V-doped Si<sub>3</sub>Ge (P-4m2, 6.25% of Ge sites substituted, 7.5×10²⁰ cm⁻³) (ordered alloy supercell, periodic charge-neutral doping, pristine r2SCAN lattice constants, SOC not included) was studied in HSE06 on r²SCAN geometries (remark: not checked against measurements), where its energy of the conduction valley at 0.33 of the way from Γ to Z relative to the band edge (undoped host) equals 0.179 eV.